First-principles data

Within r2SCAN+rVV10, H<sub>5</sub>P<sub>3</sub>O<sub>10</sub> (P1) is found to have an E<sub>form</sub> of -1.78 eV atom⁻¹.
Mn<sub>3</sub>ZnGa (I4mm) was studied in r²SCAN, where its E<sub>form</sub> equals -0.12 eV atom⁻¹.
Fe<sub>3</sub>ICl<sub>5</sub> (P31m) was studied in r2SCAN+rVV10, where its E<sub>form</sub> equals -1.00 eV atom⁻¹.
PtAu<sub>7</sub>In<sub>2</sub> (Cmmm) (no spin) was studied in r²SCAN, where its E<sub>form</sub> equals -0.14 eV atom⁻¹.
Within GGA-PBE, δ-lithium aluminium oxide is found to have an E<sub>form</sub> of -2.67 eV atom⁻¹. Measurements on LiAlO2 (phase not stated) find a formation enthalpy of -1189.6 kJ/mol (298 K).
Within HSE, LuBiWO<sub>6</sub> (P-1) is found to have an E<sub>form</sub> of -2.34 eV atom⁻¹.
CsBaGaBi2 (Ima2) was studied in r2SCAN+rVV10, where its E<sub>form</sub> equals -0.66 eV atom⁻¹.
Within r2SCAN+rVV10, PbHfO3 (R3m) is found to have an E<sub>form</sub> of -2.81 eV atom⁻¹.